Simulation summary

Formula & Symmetry & Method & Result \\
\hline
CuIr$_{3}$Sb$_{4}$Sr$_{2}$ & P$\bar{4}$m2 & DFT-r2SCAN & EFG tensor eigenvalue V$_{zz}$ for Sr -1.71 ×10²¹ V/m²; (V$_{xx}$ − V$_{yy}$)/V$_{zz}$ at the Sr site 0.52; magnitude of the Sr quadrupole coupling constant 12.6 MHz; highest nuclear quadrupole resonance frequency of strontium 2.06 MHz; EFG tensor eigenvalue V$_{zz}$ for Cu 0.58 ×10²¹ V/m²; (V$_{xx}$ − V$_{yy}$)/V$_{zz}$ at the Cu site 0.00 \\
MnO$_{24}$P$_{6}$Sb$_{3}$ & P1 & r²SCAN+U & EFG tensor eigenvalue V$_{zz}$ for Mn -9.87 ×10²¹ V/m²; (V$_{xx}$ − V$_{yy}$)/V$_{zz}$ at the Mn site 0.12; magnitude of the Mn quadrupole coupling constant 78.7 MHz; highest nuclear quadrupole resonance frequency of manganese 23.6 MHz \\
K$_{2}$O$_{14}$Se$_{2}$U$_{3}$ & P$\bar{1}$ & DFT-r2SCAN & EFG tensor eigenvalue V$_{zz}$ for K -0.36 ×10²¹ V/m²; (V$_{xx}$ − V$_{yy}$)/V$_{zz}$ at the K site 0.49; magnitude of the K quadrupole coupling constant 0.527 MHz; highest nuclear quadrupole resonance frequency of potassium 0.274 MHz; EFG tensor eigenvalue V$_{zz}$ for Se -35.4 ×10²¹ V/m²; (V$_{xx}$ − V$_{yy}$)/V$_{zz}$ at the Se site 0.12 \\
La6Ir3Te & P21/m & DFT-r2SCAN & EFG tensor eigenvalue V$_{zz}$ for Te 4.98 ×10²¹ V/m²; (V$_{xx}$ − V$_{yy}$)/V$_{zz}$ at the Te site 0.55 \\
HfNb2Fe & Cmcm & DFT-r2SCAN & EFG tensor eigenvalue V$_{zz}$ for Hf -7.12 ×10²¹ V/m²; (V$_{xx}$ − V$_{yy}$)/V$_{zz}$ at the Hf site 0.16; magnitude of the Hf quadrupole coupling constant 581 MHz; highest nuclear quadrupole resonance frequency of hafnium 124 MHz; EFG tensor eigenvalue V$_{zz}$ for Nb 2.79 ×10²¹ V/m²; (V$_{xx}$ − V$_{yy}$)/V$_{zz}$ at the Nb site 0.62 \\
Cu$_{4}$MgSc$_{3}$ & R$\bar{3}$m & DFT-r2SCAN & EFG tensor eigenvalue V$_{zz}$ for Mg 0.36 ×10²¹ V/m²; (V$_{xx}$ − V$_{yy}$)/V$_{zz}$ at the Mg site 0.00; magnitude of the Mg quadrupole coupling constant 1.73 MHz; highest nuclear quadrupole resonance frequency of magnesium 0.520 MHz \\
La$_{12}$Ni$_{6}$Te & Im$\bar{3}$ & DFT-r2SCAN & EFG tensor eigenvalue V$_{zz}$ for La -7.23 ×10²¹ V/m²; (V$_{xx}$ − V$_{yy}$)/V$_{zz}$ at the La site 0.36; magnitude of the La quadrupole coupling constant 36.0 MHz; highest nuclear quadrupole resonance frequency of lanthanum 7.61 MHz; EFG tensor eigenvalue V$_{zz}$ for Ni 7.31 ×10²¹ V/m²; (V$_{xx}$ − V$_{yy}$)/V$_{zz}$ at the Ni site 0.46 \\
BaF$_{6}$HgLi & P312 & DFT-r2SCAN & EFG tensor eigenvalue V$_{zz}$ for Li -0.05 ×10²¹ V/m²; (V$_{xx}$ − V$_{yy}$)/V$_{zz}$ at the Li site 0.00; magnitude of the Li quadrupole coupling constant 0.048 MHz; highest nuclear quadrupole resonance frequency of lithium 0.024 MHz; EFG tensor eigenvalue V$_{zz}$ for Ba -5.47 ×10²¹ V/m²; (V$_{xx}$ − V$_{yy}$)/V$_{zz}$ at the Ba site 0.00 \\